Simulation summary

HCOOH on dehydrated amorphous SiO₂ with strained, exposed Si and 1.4 free OH/nm², coverage 0.69 per nm², reacted: split into CHO2 (on Si) and H (on O), 1 O-H bond opened; r²SCAN+rVV10 (remark: this method missed its lab check; one small patch, and a learned potential made the glass; the surface is metastable, as it has a lower form; other products may be lower); ΔE_ads, reactive, from the gas phase (exothermic < 0) -2.85 eV